First-principles data

* trigonal ordered Cs1.5Na0.5Cl (P-3m1): r²SCAN+rVV10 mean atomic volume 51.9 A^3/atom